Computed values

| formula | symmetry | case | theory | result |
|---|---|---|---|---|
| BeZn<sub>3</sub>O<sub>4</sub> | Pmn2<sub>1</sub>, No. 31 | p-type carriers | HSE06 + SOC | highest power factor over relaxation time (300 K) 12 ×10¹⁰ W/(m K² s); highest power factor over relaxation time (600 K) 34 ×10¹⁰ W/(m K² s); highest power factor over relaxation time (900 K) 51 ×10¹⁰ W/(m K² s) |
| brucite Mg(OH)2 | P-3m1 | holes | HSE06 + SOC | Seebeck coefficient at 600 K (doping 1e+18 per cm³) 834 μV/K; Seebeck coefficient at 600 K (doping 1e+19 per cm³) 636 μV/K; Seebeck coefficient at 600 K (doping 1e+20 per cm³) 438 μV/K; Seebeck coefficient at 600 K (doping 1e+21 per cm³) 244 μV/K |
| Ga<sub>2</sub>Rh<sub>4</sub>CoFe | P4/mmm, No. 123 | - | PBEsol | resistivity at 300 K 6 μΩ cm |
| Ga<sub>3</sub>Pb<sub>3</sub>SbSi<sub>2</sub>O<sub>14</sub> | P321, No. 150 | - | r²SCAN | strongest infrared line 882 cm-1; strongest infrared line's intensity 2193 km/mol; total infrared intensity 16646 km/mol; highest polar longitudinal frequency 1006 cm-1 |
| OsY<sub>4</sub>Br<sub>4</sub> | C2/c, No. 15 | at 600 K | r2SCAN+rVV10 | cubic forces at classical thermal displacements percent of harmonic 21; four phonon percent of heat carrying phonons scattering 9; tunnelling percent of conductivity 22 |
| WMnCa<sub>2</sub>O<sub>6</sub> | P2<sub>1</sub>/c, No. 14 | - | r2SCAN+U and HSE06 | highest polar longitudinal frequency 746 cm-1 |
| Hf<sub>2</sub>Ba<sub>3</sub>O<sub>5</sub>S<sub>2</sub> | I4/mmm, No. 139 | at 600 K | r²SCAN | cubic forces at classical thermal displacements percent of harmonic 20; four phonon percent of heat carrying phonons scattering 17; tunnelling percent of conductivity 15 |
| SnMgCaF<sub>6</sub> | P312, No. 149 | - | r²SCAN | largest electrons' part of the Pockels coefficient 0.36 pm/V |